DFT results

Crystal; Symmetry; Theory; Result
InF; Pnma; r2SCAN+rVV10; worst-axis resistivity scaling figure of merit ρ0 × λ 203 ×10⁻¹⁶ Ω m²
Sc4IrPt5; C2/m; DFT-r2SCAN; worst-axis resistivity scaling figure of merit ρ0 × λ 23.2 ×10⁻¹⁶ Ω m²
monoclinic La-Zn compound La2Zn; C2/m; DFT-r2SCAN; worst-axis resistivity scaling figure of merit ρ0 × λ 21.6 ×10⁻¹⁶ Ω m²
RuRh3; P4/mmm; DFT-r2SCAN; worst-axis resistivity scaling figure of merit ρ0 × λ 4.51 ×10⁻¹⁶ Ω m²
tetragonal Mg3Si2 (magnesium silicide); P4/mbm; DFT-r2SCAN; worst-axis resistivity scaling figure of merit ρ0 × λ 24.5 ×10⁻¹⁶ Ω m²
hexagonal YMnC2 (yttrium manganese carbide); P63/mmc; DFT-r2SCAN; worst-axis resistivity scaling figure of merit ρ0 × λ 46.3 ×10⁻¹⁶ Ω m²
orthorhombic Cr-Co-Rh compound CrCoRh2; Pmmm; DFT-r2SCAN; worst-axis resistivity scaling figure of merit ρ0 × λ 10.1 ×10⁻¹⁶ Ω m²
orthorhombic Eu-Pd-Pb compound EuPdPb2; Cmcm; DFT-r2SCAN; worst-axis resistivity scaling figure of merit ρ0 × λ 29.0 ×10⁻¹⁶ Ω m²
monoclinic Sr-Cu-Ga compound Sr2CuGa; P21/m; DFT-r2SCAN; worst-axis resistivity scaling figure of merit ρ0 × λ 96.1 ×10⁻¹⁶ Ω m²
orthorhombic Ba-Pt-Ga compound BaPt2Ga4; Immm; DFT-r2SCAN; worst-axis resistivity scaling figure of merit ρ0 × λ 23.7 ×10⁻¹⁶ Ω m²
triclinic Ni-Pt compound Ni6Pt5; P1; DFT-r2SCAN; "worst-axis resistivity scaling figure of merit ρ0 × λ 14.6 ×10⁻¹⁶ Ω m²; spin polarization of the current 58 %"
tetragonal Sr-Pt-Zn compound SrPt2Zn9; I41/amd; DFT-r2SCAN; worst-axis resistivity scaling figure of merit ρ0 × λ 18.1 ×10⁻¹⁶ Ω m²